DFT results

compound  symmetry  case  functional  remark  result
ordered CdS0.25Se0.75  P3m1  -  Stillinger-Weber (force field)  -  C44 31.03 GPa; Poisson's ratio νH in the Hill approximation 0.248; isotropic aggregate VP 4.251 km/s; shear sound speed (polycrystalline) 2.460 km/s; Debye temperature derived from elastic moduli 271.1 K
Se4 W3  P63/m  -  DFT-PBEsol  -  C44 68.21 GPa; Poisson's ratio νH in the Hill approximation 0.254; isotropic aggregate VP 3.653 km/s; shear sound speed (polycrystalline) 2.099 km/s; Debye temperature derived from elastic moduli 256.8 K
ordered Mg0.4Hg0.6S0.8Se0.2  I-4m2  -  PET-OMat-S (machine-learned potential)  -  C44 24.82 GPa; Poisson's ratio νH in the Hill approximation 0.346; isotropic aggregate VP 3.618 km/s; shear sound speed (polycrystalline) 1.754 km/s; Debye temperature derived from elastic moduli 197.7 K
Hf2 S2 Se4 Ti1  P3m1  external pressure of 0.5 GPa  rVV10  -  C44 12.81 GPa; Poisson's ratio νH in the Hill approximation 0.246
NbMoAlC  P-3m1  -  PET-OMAD-S (machine-learned potential)  -  C44 132.3 GPa; Poisson's ratio νH in the Hill approximation 0.242; isotropic aggregate VP 6.734 km/s; shear sound speed (polycrystalline) 3.927 km/s; Debye temperature derived from elastic moduli 542.1 K
HgZnSSe  R3m  -  PET-MAD-S 1.6+D3(BJ) (machine-learned potential)  -  C44 18.31 GPa; Poisson's ratio νH in the Hill approximation 0.352; isotropic aggregate VP 3.588 km/s; shear sound speed (polycrystalline) 1.712 km/s; Debye temperature derived from elastic moduli 199.1 K
Al4 Au3 Co1  P-3m1  -  PET-OMat-S (machine-learned potential)  -  C44 44.76 GPa; Poisson's ratio νH in the Hill approximation 0.395
CsCdCl2Br  P4/mmm  -  PET-OMAD-S+D3(BJ) (machine-learned potential)  -  C44 11.20 GPa; Poisson's ratio νH in the Hill approximation 0.301; isotropic aggregate VP 3.556 km/s; shear sound speed (polycrystalline) 1.897 km/s; Debye temperature derived from elastic moduli 206.0 K
Ag1 Cu1 Sn6  R-3  -  SevenNet-l3i5 (machine-learned potential)  -  C44 5.95 GPa; Poisson's ratio νH in the Hill approximation 0.444; isotropic aggregate VP 2.829 km/s; shear sound speed (polycrystalline) 0.899 km/s; Debye temperature derived from elastic moduli 103.8 K
Mn1 Zn2  P4/mmm  -  PET-OMat-S (machine-learned potential)  not the ground state  C44 49.32 GPa; Poisson's ratio νH in the Hill approximation 0.298; isotropic aggregate VP 4.126 km/s; shear sound speed (polycrystalline) 2.212 km/s; Debye temperature derived from elastic moduli 285.1 K
Co7 Pb1  I4/mmm  -  MACE-MPA-0 (machine-learned potential)  -  C44 76.91 GPa; Poisson's ratio νH in the Hill approximation 0.335; isotropic aggregate VP 4.999 km/s; shear sound speed (polycrystalline) 2.492 km/s; Debye temperature derived from elastic moduli 358.4 K
Be4 Bi3 Cs1  P4/mmm  -  DFT-r2SCAN  -  C44 19.06 GPa; Poisson's ratio νH in the Hill approximation 0.273; isotropic aggregate VP 2.925 km/s; shear sound speed (polycrystalline) 1.634 km/s; Debye temperature derived from elastic moduli 184.8 K; density of states within about 0.2 eV of the Fermi energy 0.044 states/eV per atom
As1 H1 Mg1 Ra1  P3m1  -  PET-MAD-S 1.6 (machine-learned potential)  -  C44 22.26 GPa; Poisson's ratio νH in the Hill approximation 0.287; isotropic aggregate VP 3.471 km/s; shear sound speed (polycrystalline) 1.896 km/s; Debye temperature derived from elastic moduli 216.7 K
V3W3Sb2  R32  -  SevenNet-l3i5 (machine-learned potential)  -  C44 61.34 GPa; Poisson's ratio νH in the Hill approximation 0.386; isotropic aggregate VP 4.768 km/s; shear sound speed (polycrystalline) 2.053 km/s; Debye temperature derived from elastic moduli 274.5 K
ZrFePd2  I4/mmm  -  SevenNet-l3i5 (machine-learned potential)  -  C44 61.83 GPa; Poisson's ratio νH in the Hill approximation 0.371; isotropic aggregate VP 5.056 km/s; shear sound speed (polycrystalline) 2.291 km/s; Debye temperature derived from elastic moduli 307.2 K
Cu1 F1 Se1 Sr1  P4/nmm  -  PET-MAD-S 1.6 (machine-learned potential)  -  C44 35.93 GPa; Poisson's ratio νH in the Hill approximation 0.295; isotropic aggregate VP 4.344 km/s; shear sound speed (polycrystalline) 2.343 km/s; Debye temperature derived from elastic moduli 296.1 K